Calculated properties

[r2SCAN meta-GGA] low-density a-InGaZnO4 (ρ = 5.53 g/cm³), O atom (bonded to 3 Ga; to 1 In and 3 Ga without the defect; 2.54 Å from the defect) at an O vacancy (charge +2; the missing O was bonded to 2 Ga and 1 Zn; nearest metals Ga at 1.8 Å, Zn at 2.0 Å, Ga at 2.1 Å, Ga at 3.3 Å and Ga at 3.7 Å) (remark: such values missed their lab check; a learned potential made the glass; the sign means little, as η is near 1): C_Q (e²qQ/h) of ¹⁷O = -4.98 MHz, η_Q = 0.97